First-principles data

Calculations on Fe on Ga's site next to Mg on Ga's site in wurtzite GaN [P63mc] (charge 0, spin 2, about Cs symmetry, nucleus: Ga with 4 N at 1.94 to 1.96 Å, 3.21 Å from the atom with the most spin, mean of 2 alike) with r2SCAN on HSE06 geometries (remark: the isotropic part lacks core polarization; in a test radical the isotropic part was over 25% off the all-electron value) yield an isotropic ⁶⁹Ga hyperfine coupling a of 11.3 MHz and an axial ⁶⁹Ga hyperfine coupling b (A∥ = a + 2b) of 1.48 MHz.